First-principles data

Formula & Space group & Theory & Maximum principal index of refraction at λ = 633 nm \\
\hline
cubic BaZrO3 & Pm-3m & r2SCAN with the gap of HSE06, with independent particles & 2.07 \\
monoclinic LaTaO4 & P21/c & r2SCAN with the gap of HSE06, with independent particles & 2.15 \\
cubic spinel In$_{2}$ZnO$_{4}$ & - & r2SCAN with the gap of HSE06, with independent particles & 2.01 \\
TaAlO$_{4}$ & Pbcn & r2SCAN with the gap of HSE06, with independent particles & 2.14 \\